First-principles data

Formula	Case	Theory	Remark	E_seg at the most stable site, relative to a bulk RuAl interstitial site (negative = bound) [eV]
N interstitial solute at the Sigma 3 (111) symmetric tilt grain boundary with [1-10] tilt axis in CsCl-type RuAl	one solute atom per 0.62 nm²	r²SCAN	not checked against measurements	0.24